* LiCuS₂ in Pnnm, no. 58, element: Cu: harmonic phonons in HSE06 (as a correction to r2SCAN's) rms vibrational amplitude of copper along a single axis at 0 K with the HSE06 hybrid functional 0.0469 Å, rms vibrational amplitude of copper along a single axis at 298 K with the HSE06 hybrid functional 0.107 Å